DFT results

Sn-site Sb in free-standing 1T-SnSe2 single layer by dielectric-dependent range-separated hybrid r2SCAN (remark: such values missed their lab check) → (0/+1) level relative to the valence band maximum 1.10 eV, (0/+1) level's depth below the conduction band minimum 1.26 eV, ε(+1/0) vs. vacuum -5.95 eV, (−1/0) level relative to the valence band maximum 1.68 eV, (−1/0) level's depth below the conduction band minimum 0.69 eV, ε(0/-1) vs. vacuum -5.37 eV
bare TiN(100), reaction NMe3 → C3H8N* + H* (by C-H scission, on the surface's metal atoms; NMe3 = trimethylamine), 1.16 nm² cell by r2SCAN+rVV10 → dTS(C–H) of the bond cleaved in the reaction 1.71 Å, lower bound on the magnitude of the imaginary vibrational frequency at the transition state 963 1/cm, ΔZPE‡ relative to the separated reactants -0.13 eV